DFT results

We ran r2SCAN + Boltzmann transport with a constant mean free path on Pd5TlAs [No. 123] (r2SCAN structure) (remark: not checked against measurements) and found that its [ρ(B) − ρ(0)]/ρ(0) (orbital, B ⊥ J, mean of three axes, Bλ = 100 T nm) is 1.6 %, its [ρ(B) − ρ(0)]/ρ(0) (orbital, B ⊥ J, mean of three axes, Bλ = 1000 T nm) is 46 %, its orbital magnetoresistance with field parallel to current (average of three axes, B times mean free path = 100 T nm) is 0.35 % and its orbital magnetoresistance with field parallel to current (average of three axes, B times mean free path = 1000 T nm) is 9.9 %.

We ran LAK + Boltzmann transport with a constant mean free path on Pd3S [No. 63] (r2SCAN structure, axes b < c < a) (remark: not checked against measurements) and found that its [ρ(B) − ρ(0)]/ρ(0) (orbital, B ⊥ J, mean of three axes, Bλ = 100 T nm) is 4.3 %, its [ρ(B) − ρ(0)]/ρ(0) (orbital, B ⊥ J, mean of three axes, Bλ = 1000 T nm) is 71 %, its orbital magnetoresistance with field parallel to current (average of three axes, B times mean free path = 100 T nm) is 2.0 % and its orbital magnetoresistance with field parallel to current (average of three axes, B times mean free path = 1000 T nm) is 30 %.

We ran r2SCAN+SOC + Boltzmann transport with a constant mean free path on hcp cadmium metal (r2SCAN structure) (remark: not checked against measurements) and found that its [ρ(B) − ρ(0)]/ρ(0) (orbital, B ⊥ J, mean of three axes, Bλ = 100 T nm) is 1.8 %, its [ρ(B) − ρ(0)]/ρ(0) (orbital, B ⊥ J, mean of three axes, Bλ = 1000 T nm) is 36 %, its orbital magnetoresistance with field parallel to current (average of three axes, B times mean free path = 100 T nm) is 0.46 % and its orbital magnetoresistance with field parallel to current (average of three axes, B times mean free path = 1000 T nm) is 10 %.

We ran r2SCAN+SOC + Boltzmann transport with a constant mean free path on h-HfRuP (r2SCAN structure) (remark: not checked against measurements) and found that its [ρ(B) − ρ(0)]/ρ(0) (orbital, B ⊥ J, mean of three axes, Bλ = 100 T nm) is 2.5 %, its [ρ(B) − ρ(0)]/ρ(0) (orbital, B ⊥ J, mean of three axes, Bλ = 1000 T nm) is 56 %, its orbital magnetoresistance with field parallel to current (average of three axes, B times mean free path = 100 T nm) is 1.1 % and its orbital magnetoresistance with field parallel to current (average of three axes, B times mean free path = 1000 T nm) is 24 %.

When Ba5Sn3 [No. 140] (r2SCAN structure) is calculated with r2SCAN + Boltzmann transport with a constant mean free path (remark: not checked against measurements; its Fermi surface is small, so slight doping could change this greatly), the [ρ(B) − ρ(0)]/ρ(0) (orbital, B ⊥ J, mean of three axes, Bλ = 100 T nm) is 2.3 %, the [ρ(B) − ρ(0)]/ρ(0) (orbital, B ⊥ J, mean of three axes, Bλ = 1000 T nm) is 110 %, the orbital magnetoresistance with field parallel to current (average of three axes, B times mean free path = 100 T nm) is 0.20 % and the orbital magnetoresistance with field parallel to current (average of three axes, B times mean free path = 1000 T nm) is 2.6 %.

We ran PBEsol + Boltzmann transport with a constant mean free path on SrCu2Ge2 [I4/mmm] (r2SCAN structure) (remark: not checked against measurements) and found that its [ρ(B) − ρ(0)]/ρ(0) (orbital, B ⊥ J, mean of three axes, Bλ = 100 T nm) is 0.72 %, its [ρ(B) − ρ(0)]/ρ(0) (orbital, B ⊥ J, mean of three axes, Bλ = 1000 T nm) is 21 %, its orbital magnetoresistance with field parallel to current (average of three axes, B times mean free path = 100 T nm) is 0.19 % and its orbital magnetoresistance with field parallel to current (average of three axes, B times mean free path = 1000 T nm) is 7.1 %.

When Lu5Ge3 [P63/mcm] (r2SCAN structure) is calculated with r2SCAN+SOC + Boltzmann transport with a constant mean free path (remark: not checked against measurements), the [ρ(B) − ρ(0)]/ρ(0) (orbital, B ⊥ J, mean of three axes, Bλ = 100 T nm) is 2.0 %, the [ρ(B) − ρ(0)]/ρ(0) (orbital, B ⊥ J, mean of three axes, Bλ = 1000 T nm) is 46 %, the orbital magnetoresistance with field parallel to current (average of three axes, B times mean free path = 100 T nm) is 0.73 % and the orbital magnetoresistance with field parallel to current (average of three axes, B times mean free path = 1000 T nm) is 14 %.

When C15b AuBe5 (r2SCAN structure) is calculated with r2SCAN+SOC + Boltzmann transport with a constant mean free path (remark: not checked against measurements), the [ρ(B) − ρ(0)]/ρ(0) (orbital, B ⊥ J, mean of three axes, Bλ = 100 T nm) is 0.27 %, the [ρ(B) − ρ(0)]/ρ(0) (orbital, B ⊥ J, mean of three axes, Bλ = 1000 T nm) is 17 %, the orbital magnetoresistance with field parallel to current (average of three axes, B times mean free path = 100 T nm) is 0.20 % and the orbital magnetoresistance with field parallel to current (average of three axes, B times mean free path = 1000 T nm) is 8.0 %.

We ran r2SCAN+SOC + Boltzmann transport with a constant mean free path on Ti2InC [No. 194] (r2SCAN structure) (remark: not checked against measurements) and found that its [ρ(B) − ρ(0)]/ρ(0) (orbital, B ⊥ J, mean of three axes, Bλ = 100 T nm) is 1.6 %, its [ρ(B) − ρ(0)]/ρ(0) (orbital, B ⊥ J, mean of three axes, Bλ = 1000 T nm) is 54 %, its orbital magnetoresistance with field parallel to current (average of three axes, B times mean free path = 100 T nm) is 0.10 % and its orbital magnetoresistance with field parallel to current (average of three axes, B times mean free path = 1000 T nm) is 1.9 %.

We ran PBEsol + Boltzmann transport with a constant mean free path on ScIrGe [Pnma] (r2SCAN structure, axes b < a < c) (remark: not checked against measurements) and found that its [ρ(B) − ρ(0)]/ρ(0) (orbital, B ⊥ J, mean of three axes, Bλ = 100 T nm) is 0.91 %, its [ρ(B) − ρ(0)]/ρ(0) (orbital, B ⊥ J, mean of three axes, Bλ = 1000 T nm) is 37 %, its orbital magnetoresistance with field parallel to current (average of three axes, B times mean free path = 100 T nm) is 0.36 % and its orbital magnetoresistance with field parallel to current (average of three axes, B times mean free path = 1000 T nm) is 9.5 %.

We ran HSE06 + Boltzmann transport with a constant mean free path on skutterudite rhodium triphosphide (r2SCAN structure) (remark: not checked against measurements; its Fermi surface is small, so slight doping could change this greatly) and found that its [ρ(B) − ρ(0)]/ρ(0) (orbital, B ⊥ J, mean of three axes, Bλ = 100 T nm) is 3.9 %, its [ρ(B) − ρ(0)]/ρ(0) (orbital, B ⊥ J, mean of three axes, Bλ = 1000 T nm) is 240 %, its orbital magnetoresistance with field parallel to current (average of three axes, B times mean free path = 100 T nm) is 0.24 % and its orbital magnetoresistance with field parallel to current (average of three axes, B times mean free path = 1000 T nm) is 3.1 %.

When YNiB4 [No. 139] (r2SCAN structure) is calculated with LAK + Boltzmann transport with a constant mean free path (remark: not checked against measurements), the [ρ(B) − ρ(0)]/ρ(0) (orbital, B ⊥ J, mean of three axes, Bλ = 100 T nm) is 2.3 %, the [ρ(B) − ρ(0)]/ρ(0) (orbital, B ⊥ J, mean of three axes, Bλ = 1000 T nm) is 49 %, the orbital magnetoresistance with field parallel to current (average of three axes, B times mean free path = 100 T nm) is 1.0 % and the orbital magnetoresistance with field parallel to current (average of three axes, B times mean free path = 1000 T nm) is 23 %.

We ran PBEsol + Boltzmann transport with a constant mean free path on Ba5Ga5Pb [No. 187] (r2SCAN structure) (remark: not checked against measurements) and found that its [ρ(B) − ρ(0)]/ρ(0) (orbital, B ⊥ J, mean of three axes, Bλ = 100 T nm) is 1.9 %, its [ρ(B) − ρ(0)]/ρ(0) (orbital, B ⊥ J, mean of three axes, Bλ = 1000 T nm) is 46 %, its orbital magnetoresistance with field parallel to current (average of three axes, B times mean free path = 100 T nm) is 0.79 % and its orbital magnetoresistance with field parallel to current (average of three axes, B times mean free path = 1000 T nm) is 14 %.

When CaNi12B6 [No. 166] (r2SCAN structure) is calculated with LAK + Boltzmann transport with a constant mean free path (remark: not checked against measurements), the [ρ(B) − ρ(0)]/ρ(0) (orbital, B ⊥ J, mean of three axes, Bλ = 100 T nm) is 2.4 %, the [ρ(B) − ρ(0)]/ρ(0) (orbital, B ⊥ J, mean of three axes, Bλ = 1000 T nm) is 49 %, the orbital magnetoresistance with field parallel to current (average of three axes, B times mean free path = 100 T nm) is 1.2 % and the orbital magnetoresistance with field parallel to current (average of three axes, B times mean free path = 1000 T nm) is 23 %.

When B2 LuAu (r2SCAN structure) is calculated with r2SCAN+SOC + Boltzmann transport with a constant mean free path (remark: not checked against measurements), the [ρ(B) − ρ(0)]/ρ(0) (orbital, B ⊥ J, mean of three axes, Bλ = 100 T nm) is 0.62 %, the [ρ(B) − ρ(0)]/ρ(0) (orbital, B ⊥ J, mean of three axes, Bλ = 1000 T nm) is 20 %, the orbital magnetoresistance with field parallel to current (average of three axes, B times mean free path = 100 T nm) is 0.13 % and the orbital magnetoresistance with field parallel to current (average of three axes, B times mean free path = 1000 T nm) is 3.9 %.

When SnNb3S6 [No. 193] (r2SCAN structure) is calculated with PBEsol + Boltzmann transport with a constant mean free path (remark: not checked against measurements), the [ρ(B) − ρ(0)]/ρ(0) (orbital, B ⊥ J, mean of three axes, Bλ = 100 T nm) is 2.2 %, the [ρ(B) − ρ(0)]/ρ(0) (orbital, B ⊥ J, mean of three axes, Bλ = 1000 T nm) is 58 %, the orbital magnetoresistance with field parallel to current (average of three axes, B times mean free path = 100 T nm) is 0.25 % and the orbital magnetoresistance with field parallel to current (average of three axes, B times mean free path = 1000 T nm) is 1.4 %.

When Pd3In [No. 221] (r2SCAN structure) is calculated with LAK + Boltzmann transport with a constant mean free path (remark: not checked against measurements), the [ρ(B) − ρ(0)]/ρ(0) (orbital, B ⊥ J, mean of three axes, Bλ = 100 T nm) is 1.2 %, the [ρ(B) − ρ(0)]/ρ(0) (orbital, B ⊥ J, mean of three axes, Bλ = 1000 T nm) is 35 %, the orbital magnetoresistance with field parallel to current (average of three axes, B times mean free path = 100 T nm) is 0.57 % and the orbital magnetoresistance with field parallel to current (average of three axes, B times mean free path = 1000 T nm) is 12 %.

When LaCuGe2 [Cmcm] (r2SCAN structure, axes c < a < b) is calculated with r2SCAN + Boltzmann transport with a constant mean free path (remark: not checked against measurements), the [ρ(B) − ρ(0)]/ρ(0) (orbital, B ⊥ J, mean of three axes, Bλ = 100 T nm) is 4.4 %, the [ρ(B) − ρ(0)]/ρ(0) (orbital, B ⊥ J, mean of three axes, Bλ = 1000 T nm) is 97 %, the orbital magnetoresistance with field parallel to current (average of three axes, B times mean free path = 100 T nm) is 2.6 % and the orbital magnetoresistance with field parallel to current (average of three axes, B times mean free path = 1000 T nm) is 41 %.

When LaRe2Si2 [No. 74] (r2SCAN structure, axes a < b < c) is calculated with LAK + Boltzmann transport with a constant mean free path (remark: not checked against measurements), the [ρ(B) − ρ(0)]/ρ(0) (orbital, B ⊥ J, mean of three axes, Bλ = 100 T nm) is 1.9 %, the [ρ(B) − ρ(0)]/ρ(0) (orbital, B ⊥ J, mean of three axes, Bλ = 1000 T nm) is 57 %, the orbital magnetoresistance with field parallel to current (average of three axes, B times mean free path = 100 T nm) is 0.91 % and the orbital magnetoresistance with field parallel to current (average of three axes, B times mean free path = 1000 T nm) is 19 %.

We ran HSE06 + Boltzmann transport with a constant mean free path on Hf4CuP [No. 124] (r2SCAN structure) (remark: not checked against measurements) and found that its [ρ(B) − ρ(0)]/ρ(0) (orbital, B ⊥ J, mean of three axes, Bλ = 100 T nm) is 5.5 %, its [ρ(B) − ρ(0)]/ρ(0) (orbital, B ⊥ J, mean of three axes, Bλ = 1000 T nm) is 110 %, its orbital magnetoresistance with field parallel to current (average of three axes, B times mean free path = 100 T nm) is 2.6 % and its orbital magnetoresistance with field parallel to current (average of three axes, B times mean free path = 1000 T nm) is 30 %.

When Mg2Cu3Si [No. 194] (r2SCAN structure) is calculated with LAK + Boltzmann transport with a constant mean free path (remark: not checked against measurements), the [ρ(B) − ρ(0)]/ρ(0) (orbital, B ⊥ J, mean of three axes, Bλ = 100 T nm) is 2.0 %, the [ρ(B) − ρ(0)]/ρ(0) (orbital, B ⊥ J, mean of three axes, Bλ = 1000 T nm) is 47 %, the orbital magnetoresistance with field parallel to current (average of three axes, B times mean free path = 100 T nm) is 0.73 % and the orbital magnetoresistance with field parallel to current (average of three axes, B times mean free path = 1000 T nm) is 18 %.

We ran r2SCAN+SOC + Boltzmann transport with a constant mean free path on ZrGa2 [No. 65] (r2SCAN structure, axes a < c < b) (remark: not checked against measurements) and found that its [ρ(B) − ρ(0)]/ρ(0) (orbital, B ⊥ J, mean of three axes, Bλ = 100 T nm) is 2.2 %, its [ρ(B) − ρ(0)]/ρ(0) (orbital, B ⊥ J, mean of three axes, Bλ = 1000 T nm) is 53 %, its orbital magnetoresistance with field parallel to current (average of three axes, B times mean free path = 100 T nm) is 0.92 % and its orbital magnetoresistance with field parallel to current (average of three axes, B times mean free path = 1000 T nm) is 18 %.

When luberoite (Pt5Se4) (r2SCAN structure, axes b < a < c) is calculated with r2SCAN + Boltzmann transport with a constant mean free path (remark: not checked against measurements), the [ρ(B) − ρ(0)]/ρ(0) (orbital, B ⊥ J, mean of three axes, Bλ = 100 T nm) is 4.2 %, the [ρ(B) − ρ(0)]/ρ(0) (orbital, B ⊥ J, mean of three axes, Bλ = 1000 T nm) is 93 %, the orbital magnetoresistance with field parallel to current (average of three axes, B times mean free path = 100 T nm) is 2.9 % and the orbital magnetoresistance with field parallel to current (average of three axes, B times mean free path = 1000 T nm) is 50 %.

We ran r2SCAN + Boltzmann transport with a constant mean free path on lanthanum nickel borocarbide [No. 139] (r2SCAN structure) (remark: not checked against measurements) and found that its [ρ(B) − ρ(0)]/ρ(0) (orbital, B ⊥ J, mean of three axes, Bλ = 100 T nm) is 0.64 %, its [ρ(B) − ρ(0)]/ρ(0) (orbital, B ⊥ J, mean of three axes, Bλ = 1000 T nm) is 21 %, its orbital magnetoresistance with field parallel to current (average of three axes, B times mean free path = 100 T nm) is 0.38 % and its orbital magnetoresistance with field parallel to current (average of three axes, B times mean free path = 1000 T nm) is 13 %.